Relaxed structures from a DFT study of these cases:
- N on O's site with added H near the interface of amorphous Al2O3 on amorphous InGaZn4O7
- N on O's site near the interface of amorphous Al2O3 on amorphous InGaZn4O7

They can include metastable forms and reference structures, such as a clean host or a free molecule. Learned potentials proposed many of the starting structures, and made any amorphous part.

A periodic cell (Al52Ga11HIn11NO154Zn44, charge +3, net moment 1 μB), relaxed in r2SCAN:
274
Lattice="11 0 0 0 11 0 0 0 25.5228" pbc="T T T"
Al 3.625 1.371 0.041
Zn 3.564 4.377 0.076
Zn 0.563 1.357 0.213
O 5.509 3.881 0.189
O 8.587 7.801 0.19
Al 10.687 4.6 0.349
Zn 2.287 6.936 0.308
Zn 5.099 8.657 0.385
Ga 6.65 0.528 0.505
Zn 10.54 7.921 0.467
O 7.012 9.758 0.584
In 7.587 5.857 0.677
O 3.208 8.836 0.774
Zn 8.623 2.327 1.417
O 2.994 5.611 1.445
O 6.019 7.229 1.447
O 3.948 1.889 1.703
O 10.425 1.569 1.836
O 6.88 1.373 2.125
O 7.764 3.999 2.06
O 10.854 4.486 2.143
O 0.857 7.61 2.104
In 7.749 8.481 2.13
In 5.715 3.202 2.277
Zn 4.475 6.517 2.378
Zn 1.357 5.717 2.577
O 8.691 6.617 2.582
Zn 2.365 8.874 2.598
Zn 10.677 10.903 2.775
Ga 3.047 0.952 3.027
O 9.538 9.357 3.004
O 1.663 10.67 3.022
Zn 0.329 2.789 3.169
O 4.871 4.875 3.336
Zn 10.478 7.66 3.527
In 8.939 4.821 3.636
O 3.788 7.897 3.628
O 6.954 9.584 3.695
Zn 6.325 0.607 3.84
O 2.15 2.405 3.826
O 4.394 10.974 3.817
O 5.486 2.482 4.388
Zn 5.246 8.955 4.42
O 1.944 5.461 4.456
In 3.418 3.842 4.642
O 10.187 3.365 4.716
Ga 8.666 9.995 4.651
O 10.296 0.16 4.805
Zn 5.728 5.76 4.846
O 0.956 8.385 4.867
Zn 1.095 10.344 5.039
O 9.945 6.326 5.056
Zn 2.628 7.285 5.092
O 7.552 5.008 5.272
O 7.676 0.425 5.39
O 6.348 7.383 5.611
Zn 4.281 0.544 5.672
In 0.368 4.821 5.749
Zn 9.416 1.564 5.909
Ga 8.133 6.839 5.923
O 8.912 8.648 5.905
O 4.64 4.633 6.094
O 2.427 0.193 6.183
In 6.442 3.234 6.156
O 4.994 9.738 6.203
In 10.791 7.968 6.591
O 1.807 3.54 6.653
Zn 1.472 1.623 6.934
O 3.3 7.667 6.876
Zn 6.61 10.756 6.888
O 5.389 1.425 7.042
O 8.188 2.473 7.15
Zn 5.343 8.137 7.249
O 0.561 6.15 7.436
Zn 2.836 9.568 7.376
O 10.684 1.438 7.584
O 0.858 9.335 7.669
O 8.673 6.778 7.754
Zn 4.64 5.084 7.965
O 6.225 4.021 8.217
Zn 2.304 6.776 8.255
O 6.648 9.489 8.377
Zn 9.705 2.831 8.548
Ga 1.952 3.763 8.507
O 5.563 6.719 8.54
Zn 4.215 1.139 8.556
Zn 0.053 10.802 8.591
Zn 6.981 2.317 8.751
Zn 7.289 5.566 8.837
O 2.548 2.052 8.901
Zn 10.228 5.694 8.922
O 3.848 10.232 8.964
O 3.087 5.049 9.123
In 8.277 8.406 9.098
O 0.367 3.948 9.395
O 8.781 4.424 9.368
O 9.428 10.076 9.571
O 5.678 1.389 9.905
O 2.398 7.554 9.966
Zn 5.586 10.137 10.033
O 8.532 1.991 10.092
O 10.406 7.104 10.254
O 1.1 10.903 10.266
O 7.495 6.994 10.426
Zn 5.472 7.167 10.402
Ga 8.442 0.267 10.687
In 2.756 9.511 10.671
In 2.148 1.608 10.96
Ga 8.416 3.653 11.1
Ga 1.03 7.155 11.104
Zn 3.374 5.098 11.176
Zn 10.664 9.789 11.224
Ga 5.386 2.462 11.344
Zn 0.355 4.27 11.348
O 4.698 8.696 11.313
O 7.062 10.263 11.259
O 6.601 3.872 11.419
O 3.679 3.158 11.578
Zn 8.968 6.863 11.734
O 3.507 0.211 11.755
O 9.596 4.885 11.87
N 4.895 6.051 11.923
O 1.124 8.76 12.011
O 9.608 0.186 12.115
O 0.649 2.504 12.114
O 1.583 5.639 12.091
O 9.3 8.589 12.602
Zn 6.492 5.348 12.784
Ga 10.143 1.694 12.913
O 8.568 2.682 12.95
Zn 7.66 9.527 12.95
O 5.616 1.595 13.109
Zn 4.607 7.76 13.053
Al 4.087 0.449 13.373
Zn 10.934 8.713 13.633
O 8.052 6.134 13.665
Zn 9.699 5.109 13.827
Zn 4.295 3.158 13.884
O 2.847 7.384 13.928
Ga 7.114 2.421 14.047
O 3.108 1.646 14.13
Al 1.624 5.904 14.051
O 6.284 8.202 14.149
Zn 1.439 2.568 14.204
O 0.064 6.857 14.192
O 6.183 4.056 14.298
O 3.104 4.726 14.26
O 4.162 9.891 14.307
O 0.334 4.265 14.395
H 3.762 5.448 14.381
O 10.929 1.354 14.488
O 7.125 10.571 14.545
O 1.193 9.722 14.8
Al 2.741 8.846 14.918
Al 7.604 7.26 14.969
Al 5.731 9.675 15.241
Al 0.289 0.058 15.569
O 7.799 1.867 15.701
Al 8.059 0.146 15.887
O 9.081 7.831 15.851
O 9.643 10.419 15.922
Al 5.981 4.714 16.026
O 1.448 5.858 16.049
Al 10.826 6.875 15.972
O 1.899 3.19 16.146
O 4.698 3.184 16.12
O 4.436 5.709 16.076
Al 0.413 4.334 16.257
Al 3.265 4.305 16.273
O 6.963 6.275 16.28
O 5.267 0.113 16.52
O 9.904 5.417 16.469
O 3.11 8.32 16.562
O 6.387 8.889 16.708
O 7.368 4.017 17.001
Al 9.69 9.029 16.993
O 0.777 0.625 17.074
Al 4.735 1.707 17.092
O 0.269 8.246 17.069
Al 1.51 2.098 17.544
Al 7.621 2.313 17.474
Al 8.385 5.401 17.463
Al 3.554 6.545 17.472
O 7.645 0.14 17.66
O 0.028 3.286 17.664
Al 1.86 8.629 17.83
O 3.209 1.466 17.879
Al 6.434 7.53 17.878
O 3.16 4.779 17.978
Al 6.042 10.27 17.98
O 6.016 2.282 18.247
O 5.035 6.639 18.488
O 7.774 6.666 18.591
O 2.404 7.204 18.644
O 8.909 1.959 18.683
O 9.394 9.486 18.66
O 2.156 10.038 18.797
O 9.043 4.635 19.038
Al 10.049 3.245 19.111
O 6.02 8.878 19.109
Al 8.987 0.214 19.189
Al 3.274 0.329 19.226
O 1.687 2.779 19.233
O 5.04 0.132 19.323
Al 2.693 4.3 19.615
Al 5.752 3.136 19.757
O 6.459 4.73 20.04
O 1.161 5.285 20.025
Al 9.95 8.532 20.044
Al 5.219 5.979 20.124
O 0.683 8.439 20.124
O 10.645 0.311 20.206
O 4.017 3.147 20.164
Al 8.16 5.69 20.157
Al 1.975 7.012 20.343
Al 1.143 10.166 20.407
O 9.368 6.995 20.467
O 7.781 10.985 20.495
Al 5.037 8.677 20.587
O 3.6 5.609 20.659
O 2.43 0.403 20.777
O 10.579 3.051 20.809
Al 6.096 0.378 20.851
O 3.3 8.364 20.971
O 5.966 2.102 21.164
O 5.875 7.204 21.211
Al 0.598 4.388 21.406
Al 10.769 1.458 21.642
O 9.439 9.222 21.592
O 5.327 10.01 21.664
Al 4.323 2.651 21.893
O 2.201 3.82 22.049
O 8.345 5.582 22.021
O 1.821 6.654 22.129
Al 9.018 7.336 22.188
Al 8.412 10.564 22.196
O 0.89 10.132 22.338
O 9.248 1.209 22.493
Al 2.348 0.342 22.568
Al 3.292 5.36 22.55
O 3.978 1.152 22.747
O 4.73 4.117 22.841
Al 2.975 8.098 22.752
O 1.081 1.671 22.892
O 10.77 4.818 22.928
O 6.859 0.356 22.983
Al 5.98 7.25 23.123
O 7.641 7.943 23.052
O 4.21 6.86 23.164
Al 8.938 4.623 23.346
O 10.436 7.539 23.252
O 7.549 3.414 23.409
Al 10.615 9.35 23.405
Al 5.08 10.588 23.391
O 3.237 9.874 23.474
Al 7.912 1.699 23.556
Al 0.798 6.388 23.65
Al 1.647 3.295 23.773
O 8.973 10.001 23.869
Al 6.045 4.242 24.041
O 2.277 5.125 24.109
O 5.749 8.904 24.098
O 1.925 7.893 24.212
O 6.524 5.907 24.252
Al 7.726 8.932 24.564
O 3.033 2.75 24.734
Al 2.122 9.589 25.022
O 5.055 0.442 25.078
O 0.402 3.181 25.106
O 9.08 4.769 25.126
O 0.3 9.566 25.105
O 8.028 1.499 25.279
O 0.341 6.169 25.42
O 2.181 0.341 25.517

A periodic cell (Al52Ga11HIn11NO154Zn44, charge +3, net moment 1 μB), relaxed in r2SCAN:
274
Lattice="11 0 0 0 11 0 0 0 25.5228" pbc="T T T"
O 2.195 0.313 0.043
Al 3.633 1.351 0.054
Zn 3.591 4.367 0.071
Zn 0.562 1.328 0.172
O 5.534 3.89 0.173
Zn 2.358 6.882 0.239
O 8.577 7.766 0.208
Al 10.689 4.593 0.359
Zn 10.551 7.908 0.445
Zn 5.101 8.652 0.388
Ga 6.663 0.509 0.501
O 7.007 9.735 0.608
In 7.568 5.839 0.657
O 3.212 8.801 0.775
Zn 8.632 2.325 1.396
O 3.002 5.598 1.453
O 6.025 7.219 1.471
O 3.972 1.877 1.715
O 10.43 1.56 1.826
O 7.768 4.007 2.05
O 6.903 1.363 2.115
O 0.829 7.623 2.121
In 7.746 8.476 2.147
O 10.837 4.487 2.16
In 5.728 3.191 2.256
Zn 4.471 6.51 2.387
Zn 1.341 5.741 2.546
O 8.695 6.641 2.643
Zn 2.356 8.858 2.578
Zn 10.693 10.895 2.749
Ga 3.05 0.943 3.026
O 9.529 9.378 3.014
O 1.665 10.658 3.036
Zn 0.321 2.782 3.158
O 4.863 4.85 3.333
Zn 10.45 7.649 3.528
In 8.933 4.811 3.636
O 3.793 7.9 3.63
O 6.961 9.636 3.728
Zn 6.318 0.609 3.825
O 2.147 2.4 3.815
O 4.393 10.973 3.829
O 5.57 2.454 4.353
O 1.916 5.47 4.443
Zn 5.249 8.943 4.441
In 3.375 3.865 4.623
O 10.174 3.339 4.723
Ga 8.688 9.999 4.658
O 10.302 0.172 4.814
Zn 5.737 5.738 4.829
O 0.922 8.38 4.874
Zn 1.102 10.329 5.04
O 9.928 6.315 5.089
Zn 2.602 7.295 5.073
O 7.551 4.987 5.279
O 7.717 0.458 5.425
O 6.35 7.365 5.593
Zn 4.282 0.518 5.692
In 0.349 4.817 5.745
Zn 9.439 1.55 5.923
Ga 8.133 6.835 5.929
O 8.905 8.655 5.907
In 6.444 3.215 6.13
O 4.638 4.597 6.07
O 2.428 0.176 6.184
O 5.048 9.738 6.214
O 1.787 3.533 6.631
In 10.777 7.96 6.607
O 3.295 7.686 6.842
Zn 6.62 10.756 6.912
O 5.405 1.431 7.032
Zn 1.494 1.605 6.964
O 8.212 2.457 7.145
Zn 5.355 8.115 7.258
O 0.562 6.14 7.442
Zn 2.833 9.563 7.392
O 10.678 1.441 7.578
O 0.842 9.351 7.658
O 8.674 6.807 7.768
Zn 4.677 5.09 7.924
O 6.267 4.014 8.169
Zn 2.312 6.79 8.217
O 6.7 9.537 8.418
Ga 1.947 3.774 8.48
Zn 4.23 1.175 8.558
Zn 9.763 2.838 8.601
O 5.56 6.705 8.572
Zn 0.034 10.79 8.615
Zn 7.002 2.333 8.769
Zn 7.306 5.58 8.843
O 2.533 2.053 8.854
Zn 10.234 5.7 8.93
O 3.862 10.272 8.943
O 3.101 5.063 9.052
In 8.309 8.434 9.142
O 0.394 3.958 9.425
O 8.799 4.422 9.359
O 9.467 10.088 9.651
O 5.7 1.385 9.906
O 2.419 7.614 9.905
Zn 5.659 10.203 10.036
O 8.555 2.003 10.065
O 10.414 7.114 10.25
O 1.103 10.939 10.266
O 7.48 7.019 10.448
Zn 5.468 7.172 10.434
In 2.764 9.566 10.642
Ga 8.502 0.314 10.755
In 2.129 1.649 10.95
Zn 3.414 5.034 11.039
Ga 1.062 7.197 11.049
Ga 8.425 3.649 11.125
O 4.744 8.778 11.2
O 6.602 3.889 11.35
O 7.123 10.299 11.323
Ga 5.404 2.464 11.361
O 3.68 3.14 11.444
Zn 0.377 4.356 11.402
Zn 10.718 9.882 11.36
Zn 8.957 6.917 11.736
O 3.473 0.241 11.782
O 9.584 4.931 11.862
N 4.866 6.03 11.992
O 1.172 8.764 12.012
O 0.673 2.586 12.122
O 1.696 5.717 12.054
O 9.662 0.286 12.188
H 4.202 6.297 12.727
O 9.403 8.591 12.671
Zn 6.488 5.273 12.805
O 8.482 2.614 12.882
Zn 4.81 8.227 13.026
Zn 7.845 9.681 13.039
O 5.61 1.613 13.097
Ga 10.164 1.843 13.052
Al 4.085 0.543 13.38
O 7.987 6.205 13.658
Zn 0.04 8.575 13.688
Zn 9.675 5.287 13.823
O 3.083 7.54 13.848
Zn 4.321 3.239 14.035
Al 2.035 6.076 13.997
Ga 7.13 2.333 14.104
Zn 1.51 2.713 14.124
O 6.4 8.433 14.103
O 3.141 1.685 14.22
O 2.795 4.456 14.247
O 6.211 4.003 14.334
O 0.285 6.693 14.283
O 4.255 9.989 14.309
O 0.129 1.252 14.435
O 10.662 3.817 14.399
O 7.231 10.758 14.586
O 1.269 9.643 14.792
Al 2.867 8.918 14.949
Al 7.526 7.339 14.953
Al 5.823 9.868 15.286
Al 0.358 10.976 15.546
O 7.851 1.932 15.778
O 8.914 7.761 15.939
O 9.709 10.352 15.917
Al 8.179 0.22 15.993
O 4.471 5.779 15.98
O 1.962 6.025 15.995
Al 10.803 3.777 16.123
Al 5.945 4.685 16.052
Al 0.325 6.699 16.102
O 4.585 3.284 16.155
Al 2.95 4.386 16.153
O 6.559 6.437 16.158
O 1.524 3.227 16.26
O 5.348 0.221 16.544
O 3.18 8.428 16.596
O 10.245 5.435 16.659
O 6.366 8.957 16.708
O 7.503 4.255 16.928
O 0.337 8.212 17.041
Al 9.697 8.925 16.985
O 0.889 0.518 17.052
Al 4.849 1.821 17.137
O 9.868 2.917 17.267
Al 3.504 6.535 17.404
Al 1.616 1.966 17.544
Al 7.999 2.584 17.527
Al 8.716 5.358 17.617
O 7.757 0.059 17.725
Al 6.405 7.525 17.832
O 3.293 1.543 17.936
O 3.122 4.751 17.902
Al 1.915 8.689 17.857
Al 6.106 10.3 18.003
O 6.193 2.442 18.171
O 5.009 6.607 18.447
O 7.802 6.61 18.464
O 2.388 7.2 18.613
O 9.479 9.452 18.665
O 1.118 2.951 18.915
O 2.248 10.066 18.853
O 8.796 1.935 19.103
Al 10.23 3.078 19.144
O 5.994 8.863 19.093
O 9.208 4.596 19.165
O 5.128 0.207 19.323
Al 8.959 0.17 19.256
Al 3.356 0.376 19.28
Al 2.534 4.203 19.473
Al 5.762 3.128 19.732
O 6.465 4.736 20.043
O 3.958 3.122 20.09
O 1.145 5.289 20.063
Al 5.183 5.96 20.088
O 0.723 8.427 20.128
Al 9.992 8.541 20.074
Al 8.162 5.639 20.181
O 10.685 0.27 20.262
Al 2.018 6.967 20.335
O 9.251 7.055 20.447
Al 1.193 10.161 20.434
O 3.566 5.589 20.63
Al 5.042 8.664 20.584
O 7.769 10.823 20.562
O 2.453 0.453 20.804
Al 6.13 0.379 20.905
O 10.572 3.026 20.962
O 3.304 8.349 20.968
O 5.923 2.11 21.157
O 5.861 7.178 21.194
Al 0.601 4.367 21.438
Al 10.764 1.427 21.696
O 9.536 9.209 21.665
O 5.286 10.012 21.661
Al 4.255 2.659 21.854
O 8.394 5.562 22.036
O 2.215 3.768 22.071
O 1.828 6.642 22.14
Al 9.019 7.318 22.197
Al 8.413 10.5 22.241
O 0.959 10.082 22.361
O 9.245 1.139 22.532
Al 3.296 5.354 22.523
Al 2.365 0.335 22.596
Al 2.964 8.096 22.742
O 3.976 1.169 22.779
O 4.728 4.112 22.815
O 6.837 0.348 22.977
O 1.078 1.62 22.974
O 10.81 4.817 22.977
O 7.633 7.949 23.026
Al 5.972 7.243 23.1
O 4.206 6.861 23.163
Al 8.976 4.59 23.349
O 10.428 7.503 23.283
O 7.565 3.402 23.402
Al 10.618 9.325 23.385
Al 5.071 10.582 23.395
Al 7.904 1.683 23.544
O 3.259 9.866 23.502
Al 0.803 6.368 23.655
Al 1.655 3.275 23.796
O 8.963 9.962 23.913
Al 6.051 4.234 24.002
O 2.306 5.118 24.116
O 5.763 8.891 24.108
O 6.522 5.904 24.232
O 1.921 7.889 24.211
Al 7.713 8.895 24.575
O 3.03 2.737 24.773
Al 2.124 9.573 25.027
O 5.061 0.42 25.095
O 0.408 3.173 25.131
O 9.085 4.755 25.134
O 0.3 9.563 25.101
O 8.027 1.487 25.269
O 0.368 6.154 25.443

A periodic cell (Al52Ga11HIn11NO154Zn44, charge +3, net moment 1 μB), relaxed in r2SCAN:
274
Lattice="11 0 0 0 11 0 0 0 25.5228" pbc="T T T"
O 2.192 0.307 0.05
Al 3.629 1.345 0.06
Zn 3.585 4.361 0.072
Zn 0.562 1.326 0.175
O 5.53 3.887 0.175
Zn 2.361 6.877 0.235
O 8.574 7.763 0.211
Al 10.688 4.591 0.361
Zn 10.55 7.904 0.443
Zn 5.1 8.653 0.392
Ga 6.661 0.51 0.504
O 7.004 9.735 0.609
In 7.564 5.841 0.657
O 3.21 8.798 0.775
Zn 8.629 2.332 1.395
O 3.003 5.599 1.454
O 6.027 7.222 1.479
O 3.969 1.881 1.718
O 10.431 1.572 1.832
O 6.899 1.375 2.114
O 7.768 4.019 2.054
O 0.829 7.628 2.123
In 7.751 8.485 2.149
O 10.838 4.493 2.164
In 5.725 3.201 2.258
Zn 4.467 6.518 2.391
Zn 1.342 5.748 2.548
Zn 2.349 8.869 2.574
O 8.702 6.657 2.657
Zn 10.703 10.908 2.753
Ga 3.051 0.958 3.036
O 9.536 9.395 3.015
O 1.671 10.67 3.049
Zn 0.325 2.791 3.165
O 4.859 4.858 3.339
Zn 10.453 7.664 3.529
In 8.941 4.822 3.638
O 3.794 7.918 3.627
O 6.971 9.67 3.716
Zn 6.327 0.637 3.835
O 2.151 2.416 3.829
O 4.399 10.995 3.843
O 5.586 2.472 4.36
O 1.922 5.492 4.448
Zn 5.249 8.982 4.407
In 3.376 3.884 4.641
O 10.183 3.357 4.733
Ga 8.693 10.024 4.653
O 10.308 0.194 4.817
Zn 5.745 5.746 4.825
O 0.926 8.402 4.876
O 9.938 6.332 5.092
Zn 2.603 7.322 5.075
Zn 1.106 10.35 5.059
O 7.56 5.003 5.285
O 7.729 0.485 5.429
O 6.364 7.387 5.552
Zn 4.285 0.529 5.71
In 0.359 4.835 5.753
Zn 9.448 1.57 5.932
Ga 8.143 6.858 5.912
O 8.909 8.68 5.9
In 6.45 3.237 6.143
O 4.646 4.619 6.082
O 2.433 0.196 6.208
O 5.093 9.766 6.192
O 1.805 3.562 6.644
In 10.78 7.974 6.607
O 3.289 7.733 6.846
Zn 6.64 10.785 6.928
O 5.411 1.454 7.045
Zn 1.506 1.636 6.982
O 8.219 2.477 7.154
Zn 5.35 8.139 7.19
O 0.582 6.164 7.445
Zn 2.8 9.589 7.442
O 10.685 1.472 7.585
O 0.816 9.386 7.657
O 8.701 6.841 7.75
Zn 4.67 5.091 7.952
O 6.277 4.046 8.187
Zn 2.334 6.81 8.231
O 6.719 9.577 8.441
Ga 1.961 3.812 8.497
O 5.578 6.744 8.489
Zn 4.224 1.194 8.563
Zn 9.76 2.865 8.608
Zn 0.046 10.829 8.64
Zn 6.999 2.357 8.782
Zn 7.331 5.628 8.808
O 2.539 2.089 8.869
Zn 10.245 5.72 8.924
O 3.871 10.291 8.956
O 3.105 5.099 9.089
In 8.369 8.492 9.119
O 0.391 3.982 9.421
O 8.797 4.456 9.365
O 9.491 10.142 9.684
O 5.688 1.42 9.916
O 2.424 7.664 9.912
O 8.548 2.038 10.071
Zn 5.676 10.274 10.062
O 10.415 7.139 10.238
Zn 5.494 7.429 10.254
O 1.134 10.969 10.277
O 7.492 7.081 10.395
In 2.795 9.599 10.691
Ga 8.531 0.362 10.807
In 2.134 1.691 10.969
Ga 1.056 7.244 11.043
Ga 8.414 3.673 11.133
H 5.636 5.535 11.142
Zn 3.367 5.108 11.157
O 4.765 8.836 11.262
O 7.137 10.353 11.339
Ga 5.385 2.473 11.387
O 6.592 3.905 11.394
Zn 0.359 4.38 11.391
Zn 10.752 9.96 11.41
O 3.679 3.186 11.483
Zn 8.947 6.941 11.715
O 3.49 0.294 11.786
N 4.997 6.036 11.784
O 9.57 4.961 11.868
O 1.168 8.791 12.031
O 0.692 2.636 12.148
O 1.665 5.748 12.056
O 9.714 0.37 12.206
O 9.384 8.607 12.667
O 8.454 2.627 12.876
Zn 6.513 5.262 12.942
Zn 4.816 7.774 12.948
Zn 7.759 9.607 13.024
O 5.617 1.606 13.105
Ga 10.168 1.935 13.121
Al 4.099 0.517 13.399
O 8.004 6.222 13.695
Zn 0.011 8.56 13.697
Zn 9.697 5.309 13.832
O 3.081 7.507 13.833
Zn 4.312 3.231 14.043
Al 2.045 6.063 13.99
Ga 7.122 2.315 14.105
Zn 1.543 2.674 14.131
O 6.334 8.356 14.081
O 2.768 4.43 14.248
O 3.17 1.666 14.253
O 0.276 6.663 14.286
O 4.225 9.993 14.331
O 0.173 1.227 14.428
O 10.564 3.738 14.386
O 6.195 3.98 14.375
O 7.203 10.683 14.587
O 1.259 9.601 14.802
Al 2.881 8.899 14.916
Al 7.502 7.343 14.988
Al 5.776 9.808 15.262
Al 0.359 10.949 15.544
O 7.841 1.888 15.765
O 9.704 10.335 15.913
Al 8.152 0.169 15.979
O 4.462 5.758 15.98
O 1.958 6.008 15.997
O 8.904 7.752 15.957
Al 10.77 3.732 16.108
Al 5.925 4.655 16.092
Al 0.321 6.674 16.108
O 4.565 3.268 16.174
Al 2.929 4.369 16.158
O 6.553 6.4 16.176
O 1.498 3.211 16.254
O 5.339 0.189 16.549
O 10.229 5.4 16.635
O 3.18 8.401 16.576
O 6.358 8.917 16.693
O 7.493 4.215 16.942
O 0.332 8.186 17.047
Al 9.7 8.915 16.991
O 0.878 0.493 17.055
Al 4.832 1.788 17.133
O 9.851 2.882 17.27
Al 3.496 6.522 17.399
Al 1.6 1.946 17.543
Al 7.986 2.536 17.525
Al 8.708 5.325 17.616
O 7.75 0.036 17.721
Al 6.399 7.498 17.836
Al 1.921 8.676 17.835
O 3.278 1.523 17.937
O 3.105 4.738 17.903
Al 6.096 10.274 17.989
O 6.179 2.408 18.169
O 5.003 6.581 18.447
O 7.797 6.581 18.465
O 2.387 7.194 18.611
O 9.479 9.439 18.67
O 1.106 2.935 18.913
O 2.239 10.044 18.85
O 8.782 1.916 19.111
Al 10.22 3.057 19.147
O 5.99 8.841 19.087
O 9.213 4.581 19.168
O 5.116 0.177 19.321
Al 8.953 0.151 19.258
Al 3.346 0.353 19.277
Al 2.525 4.188 19.474
Al 5.755 3.11 19.726
O 6.461 4.715 20.043
O 3.952 3.111 20.09
O 1.141 5.278 20.064
Al 5.179 5.941 20.091
O 0.717 8.409 20.144
Al 9.989 8.527 20.079
Al 8.16 5.623 20.18
O 10.68 0.255 20.264
Al 2.013 6.958 20.333
O 9.24 7.045 20.448
Al 1.188 10.143 20.434
O 3.562 5.578 20.633
Al 5.04 8.651 20.582
O 7.761 10.804 20.564
O 2.448 0.435 20.802
Al 6.121 0.362 20.894
O 10.567 3.011 20.965
O 3.303 8.34 20.968
O 5.917 2.091 21.152
O 5.858 7.163 21.194
Al 0.594 4.354 21.438
Al 10.76 1.412 21.698
O 9.53 9.198 21.669
O 5.287 9.997 21.664
Al 4.254 2.648 21.852
O 8.39 5.55 22.038
O 2.209 3.758 22.072
O 1.826 6.632 22.141
Al 9.013 7.307 22.198
Al 8.406 10.488 22.243
O 0.954 10.074 22.363
O 9.239 1.127 22.532
Al 3.292 5.345 22.522
Al 2.361 0.325 22.594
Al 2.961 8.087 22.741
O 3.972 1.158 22.777
O 4.725 4.102 22.815
O 6.833 0.337 22.987
O 1.075 1.61 22.977
O 10.807 4.807 22.979
O 7.628 7.941 23.028
Al 5.967 7.235 23.101
O 4.202 6.853 23.166
O 10.423 7.492 23.285
O 7.562 3.393 23.406
Al 8.974 4.58 23.352
Al 10.613 9.316 23.384
Al 5.069 10.577 23.396
Al 7.902 1.673 23.546
O 3.256 9.859 23.503
Al 0.8 6.361 23.654
Al 1.651 3.267 23.796
O 8.959 9.954 23.916
Al 6.047 4.226 24.003
O 2.303 5.11 24.117
O 5.76 8.884 24.112
O 6.518 5.896 24.234
O 1.917 7.883 24.21
Al 7.707 8.89 24.576
O 3.026 2.729 24.774
Al 2.121 9.568 25.025
O 5.057 0.415 25.099
O 0.405 3.17 25.134
O 9.082 4.751 25.137
O 0.297 9.557 25.101
O 8.031 1.482 25.273
O 0.368 6.151 25.445
